Calculated properties

Within r2SCAN-D4/SMD//B3LYP-D4 with no outer waters, the aqueous conversion of [WO2(C7H4O3)(OH)(H2O)]⁻ (distorted octahedral, singlet, ligand bound by 1 carboxyl O and 1 phenolic O) to [WO2(C7H5O3)(OH)2]⁻ (trigonal bipyramidal, singlet, ligand bound by 1 carboxyl O, protonated at phenolic O) (balanced by liquid water; ligand, in any protonation state: salicylate) (remark: not checked against measurements) is found to have a standard free energy change ΔG° at 25 °C of 4.6 kJ/mol.